{"compound": "InCuSc2", "space_group": "P4/mmm", "method": "DFT-PBEsol", "E_form [eV per atom]": -0.39}
{"compound": "cubic V3Si", "system": "uniaxial strain ε = -3% along [110]", "method": "DFT-PBEsol", "remark": "without LO-TO splitting", "highest-frequency Γ mode without LO–TO splitting [cm⁻¹]": 376}
{"compound": "FeVNb", "space_group": "Imma", "method": "hybrid DFT (HSE06)", "volume per atom [Å3/atom]": 13.5}
{"compound": "TiNBr", "space_group": "R-3m", "system": "uniaxial strain ε = -1% along [11-20]", "method": "optB88-vdW", "energy difference ΔE with respect to the unstrained lattice [meV per atom]": 0.672, "uniaxial stress (+ tensile, − compressive) [GPa]": -1.355}
{"compound": "ZnCs2O2", "space_group": "Ibam", "method": "DFT-PBEsol", "Debye temperature from elastic constants [K]": 136.1}
{"compound": "Al2ScCNO", "space_group": "R-3m", "method": "hybrid DFT (HSE06)", "volume per atom [Å3/atom]": 11.1}
{"compound": "CdZnAgTi", "space_group": "P4mm", "method": "optB86b-vdW", "density of states within about 0.2 eV of the Fermi energy [states/eV per atom]": 0.708, "avg. Fermi velocity vF [10⁵ m/s]": 3.992}
{"compound": "GaIn3Sb3As", "space_group": "Pmm2", "method": "PET-MAD-S 1.6 (machine-learned potential)", "E_form [eV per atom]": -0.24}
{"compound": "As2Te5", "space_group": "Fdd2", "method": "hybrid DFT (HSE06)", "remark": "doubtful: it relaxed to a cell whose proportions differ from the given one's by over 8%", "calculated Eg^dir [eV]": 1.837}
{"compound": "MnTiTe4", "space_group": "P-3m1", "system": "at a pressure of 1.5 GPa", "method": "PBEsol+SOC", "density of states within about 0.2 eV of the Fermi energy [states/eV per atom]": 0.635, "maximum local spin moment [μ_B]": 2.937, "maximum absolute site-resolved orbital moment m_orb [μ_B]": 0.077}
{"compound": "NiRh3Ca2", "space_group": "R-3m", "system": "uniaxial strain ε = +2% along [1-100]", "method": "DFT-PBEsol", "volume per atom [Å3/atom]": 16.7}
{"compound": "InB5P3Sb3", "space_group": "P3m1", "method": "hybrid DFT (HSE06)", "lowest zone-centre optic mode frequency (negative when imaginary) [cm⁻¹]": 24.99}
{"compound": "InGa2As3", "space_group": "C222", "method": "hybrid DFT (HSE06)", "remark": "doubtful: it includes the strain energy of another functional's geometry", "E_form [eV per atom]": -0.41}
{"compound": "PbMg4S3Se2", "space_group": "C2/m", "method": "DFT-PBEsol", "cell length a [Å]": 12.81, "lattice parameter b [Å]": 3.819, "unit-cell parameter c [Å]": 9.514, "theoretical density [g cm⁻³]": 4.570, "⟨dNN⟩ [Å]": 2.641, "conventional unit-cell parameter β [deg]": 119.3}
{"compound": "Hf3Pd", "space_group": "P4/mmm", "method": "DFT-PBEsol", "K0 [GPa]": 134}
{"compound": "MgAg2SiTe4", "space_group": "I-4", "method": "hybrid DFT (HSE06)", "calculated E_gap [eV]": 1.80}
{"compound": "Li2ZnSnS3Se", "space_group": "P1", "method": "AM05", "volume per atom [Å3/atom]": 22.4}
{"compound": "Ti2CoAl8", "space_group": "P4/mmm", "method": "MACE-MPA-0 (machine-learned potential)", "C44 [GPa]": 85.98, "Poisson's ratio (Voigt–Reuss–Hill average)": 0.244, "aggregate compressional wave velocity VP [km/s]": 7.607, "polycrystalline transverse sound velocity [km/s]": 4.427, "Debye temperature from elastic constants [K]": 589.6}
{"compound": "AcLaLi4K2As4", "space_group": "C2/m", "system": "(001) biaxial strain, ε = -0.5%", "method": "DFT-PBEsol", "lowest zone-centre optic mode frequency (negative when imaginary) [cm⁻¹]": 67.63}
{"compound": "AlCuPdIr", "space_group": "F-43m", "method": "PET-OMat-S (machine-learned potential)", "volume per atom [Å3/atom]": 13.7}
{"compound": "CaCl2", "space_group": "Fm-3m", "measured": "CaCl2 (deformed rutile, Pnnm): static permittivity = 10.5", "method": "DFT-PBEsol", "ε(0)": 9.8}
{"compound": "CaGeI4", "space_group": "C2/m", "method": "hybrid DFT (HSE06)", "calculated E_gap [eV]": 3.03}
{"compound": "CsNaSn2Sb2", "space_group": "P-3m1", "method": "vdW-DF3-opt2", "volume per atom [Å3/atom]": 34.6}
{"compound": "Cu3KO2", "space_group": "P-3m1", "method": "hybrid DFT (HSE06)", "remark": "doubtful: two programs disagree under PBEsol", "unit-cell parameter c [Å]": 5.067, "avg. NN distance at the K site (18 neighbors) [Å]": 3.543}
{"compound": "Hf4P", "space_group": "Pm-3m", "method": "DFT (r2SCAN)", "E_form [eV per atom]": -0.27}
{"compound": "CdPbCaO2ICl", "space_group": "Cm", "method": "DFT (r2SCAN)", "volume per atom [Å3/atom]": 23.3}
{"compound": "Mo5Lu", "space_group": "P4/mmm", "method": "TM", "density of states within about 0.2 eV of the Fermi energy [states/eV per atom]": 0.760}
{"compound": "SnNi3N", "space_group": "Pm-3m", "method": "DFT (r2SCAN)", "volume per atom [Å3/atom]": 11.6}
{"compound": "Cu4Hg", "space_group": "I4/m", "system": "+2% strain along the [110] axis, no transverse cell relaxation", "method": "r2SCAN+SOC", "density of states within about 0.2 eV of the Fermi energy [states/eV per atom]": 0.278}
{"compound": "Al2Ag2La", "space_group": "I4/mmm", "method": "DFT-PBEsol", "in-plane ρλ product [10⁻¹⁶ Ω m²]": 13.29, "ρ0 × λ (∥ c) [10⁻¹⁶ Ω m²]": 9.524, "Poisson's ratio (Voigt–Reuss–Hill average)": 0.337, "aggregate compressional wave velocity VP [km/s]": 4.399, "polycrystalline transverse sound velocity [km/s]": 2.182, "Debye temperature from elastic constants [K]": 264.7}
{"compound": "GaAgSr2", "space_group": "Amm2", "method": "MACE-MPA-0 (machine-learned potential)", "remark": "doubtful: it relaxed to a cell whose proportions differ from the given one's by over 8%", "Hill shear modulus [GPa]": 10.17, "modulus of elasticity (Hill average) [GPa]": 26.72, "Poisson's ratio (Voigt–Reuss–Hill average)": 0.314, "aggregate compressional wave velocity VP [km/s]": 2.845, "polycrystalline transverse sound velocity [km/s]": 1.481, "Debye temperature from elastic constants [K]": 156.1}
{"compound": "LiYSe2", "space_group": "P-3m1", "method": "DFT-PBEsol", "Debye temperature from elastic constants [K]": 285.9}